{"compound": "hexagonal TaSi2", "space_group": "P6_222", "system": "Sb in solid solution, Δμi ≤ 0 and vacancy E_f ≥ 0 as the only bounds on the rich limits, no limits from other compounds", "method": "optB86b-vdW on r²SCAN geometries", "remark": "not checked against measurements", "equilibrium Ea for interstitial diffusion from the ground-state site, Ta-rich [eV]": 6.85, "equilibrium Ea for interstitial diffusion from the ground-state site, Si-rich [eV]": 6.17}
{"compound": "TaC", "space_group": "Fm-3m", "system": "dissolved In, rich limits set by the pure elements or spontaneous vacancies, ignoring other compounds", "method": "DFT-r2SCAN", "remark": "not checked against measurements", "equilibrium Ea for interstitial diffusion from the ground-state site, Ta-rich [eV]": 12.00, "equilibrium Ea for interstitial diffusion from the ground-state site, C-rich [eV]": 12.63}
{"compound": "NbSi2", "space_group": "P6222", "system": "dissolved Cr, rich limits set by the pure elements or spontaneous vacancies, ignoring other compounds", "method": "PBEsol on r²SCAN geometries", "remark": "not checked against measurements", "equilibrium Ea for interstitial diffusion from the ground-state site, Nb-rich [eV]": 3.20, "equilibrium Ea for interstitial diffusion from the ground-state site, Si-rich [eV]": 5.17}
{"compound": "orthorhombic Ni2Si", "space_group": "Pnma", "system": "Cr in solid solution, Δμi ≤ 0 and vacancy E_f ≥ 0 as the only bounds on the rich limits, no limits from other compounds", "method": "PBEsol on r²SCAN geometries", "remark": "not checked against measurements", "equilibrium Ea for interstitial diffusion from the ground-state site, Ni-rich [eV]": 4.54, "equilibrium Ea for interstitial diffusion from the ground-state site, Si-rich [eV]": 4.93}